DFT results

SiGe5 (space group Imm2); r2SCAN meta-GGA; lowest optical phonon at the zone centre (negative if imaginary): 86.09 cm⁻¹
Ca2Cl8GeSn (space group P-1); rVV10 (remark: doubtful: the cell and its end members may not have kept one structure); energy of mixing from CaSnCl4 and CaGeCl4 in the C2/m structure: 2.620 meV/atom
rutile SnO2 (space group P42/mnm), +2.4% uniaxial strain along [001]; PET-OMAD-S (machine-learned potential); energy relative to the unstrained cell: 5.999 meV/atom; uniaxial stress, positive in tension: 6.563 GPa
ScInCO (space group R-3m); DFT-LDA (remark: doubtful: it includes the strain energy of another functional's geometry); formation energy: -1.2 eV/atom
aluminium tantalate (AlTaO4) (space group I41md); HSE06 hybrid DFT; calculated band gap: 4.3 eV
scandium indium gallium nitride (Sc3In2GaN6) (space group P2/m); PET-OMAD-S (machine-learned potential); bulk modulus: 192 GPa
V4Mo intermetallic (space group R-3m), P = 8 GPa; r2SCAN meta-GGA; lattice constant a: 4.203 Å; lattice constant c: 12.95 Å; density: 7.539 g/cm³; mean distance to the nearest neighbour: 2.551 Å; shortest distance from V to its first shell of neighbours: 2.538 Å; longest distance from V to its first shell of neighbours: 3.008 Å
yttrium scandium tungsten oxide (YSc5WO12) (space group P1); HSE06 hybrid DFT; formation energy: -3.4 eV/atom
NbS3SeW (space group P3m1); r2SCAN+rVV10 (remark: doubtful: it includes the strain energy of another functional's geometry); formation energy: -1.0 eV/atom
Zn2PbO4 (space group Cmmm); SevenNet-0 (machine-learned potential); bulk modulus: 123 GPa
AlB3N4 (space group P-43m), uniaxially strained by -1.5% along [110]; HSE06+BSE; refractive index at 589 nm with excitons: 2.194
Ag2B2Te3Se (space group C2); HSE06 hybrid DFT; formation energy: 0.0 eV/atom
ruthenium sesquioxide (Ru2O3) (space group Immm); HSE06 hybrid DFT (remark: doubtful); calculated band gap: 0.2 eV
C5Ge3Si2Sn2 (space group P1); HSE06 hybrid DFT (remark: doubtful: it includes the strain energy of another functional's geometry); formation energy: 0.7 eV/atom
ordered Hg0.8Cd0.2S (space group I-4m2); TASK; hole mass (harmonic mean over directions): 0.201 m_e
Hf2TiMnAl3 intermetallic (space group P6mm); WC (remark: doubtful); volume: 17 Å³/atom
gadolinium rubidium thallium sulfide (Gd3RbTl2S6) (space group C2/m); v2-sregTM; largest spin moment on one atom: 6.793 μB
Sc2Ni4BCSi2 (space group Amm2); PET-OMat-S (machine-learned potential); shear modulus (Hill average): 82.71 GPa; Young's modulus (Hill average): 214.7 GPa; Poisson's ratio (Hill average): 0.298; longitudinal speed of sound in a polycrystal: 7.094 km/s; transverse speed of sound in a polycrystal: 3.806 km/s; elastic Debye temperature: 556.8 K
LaMgPd2Zn intermetallic (space group I-4m2); DFT (PBEsol) (remark: without LO-TO splitting); highest zone-center phonon: 264 cm-1
CdSTe3Zn3 (space group R3m); DFT (PBEsol) (remark: doubtful); mean electronic relative permittivity: 8.823; long-wavelength refractive index (mean over directions): 2.970
calcium lutetium sulfide (CaLuS2) (space group P4/mmm); DFT-LDA; lowest optical phonon at the zone centre (negative if imaginary): 113.3 cm⁻¹
germanium diselenide (GeSe2) (space group I-42d), biaxially strained by +1.5% in the (110) plane; rVV10 (remark: doubtful: it relaxed to a cell whose proportions differ from the given one's by over 8%); volume: 28 Å³/atom
SrTe (space group P63/mmc); vdW-DF3-opt1; volume: 37 Å³/atom
WAl2Cu intermetallic (space group P4/mmm), in the unit cell of WPt2Cu; SG4; density of states within about 0.2 eV of the Fermi level: 0.534 states/eV per atom